* splitting of surface-bound NiCl₂ into surface-bound NiCl and Cl on the Ni/Si-terminated (111) face of NiSi already carrying 2.6 adsorbed silicon atoms per square nanometer, periodic surface cell of 1.16 square nanometres: rev-vdW-DF2 (remark: this method puts whole depositions too far uphill; it may split as it lands) reaction energy E_rxn, non-interacting separate adsorbates -0.58 eV
* reaction Al(C2H5)(Cp)* → Al(C2H5)* + (Cp)* on Al-terminated Ni2Al3(10-11): r²SCAN+rVV10//rev-vdW-DF2 (remark: this method puts whole depositions too far uphill; an adsorbate's ring lies on the surface, and has nearly left its metal) reaction energy E_rxn, non-interacting separate adsorbates -0.59 eV
* fluorinated (110)-oriented rutile SnO₂ with a surface fluorine concentration of 9.3 atoms nm⁻², ligand transfer F* + Hhfac → hfac* + HF, which hands hfac to a top Sn atom (originally bonded to 5 O and 1 F), in-plane supercell area: 1.29 nm2: HSE06-D3(BJ)//r²SCAN+rVV10 (remark: not checked against measurements; its electronic state is in doubt; sensitive to the slab's thickness) ΔE (separated reactants → separated products) 0.49 eV, desorption energy of the volatile product 0.33 eV
* reaction C₂H₅* → CH₃CH* + H* on Al-terminated D023-ZrAl₃(110): rev-vdW-DF2 (remark: not checked against measurements) reaction energy E_rxn, non-interacting separate adsorbates -0.12 eV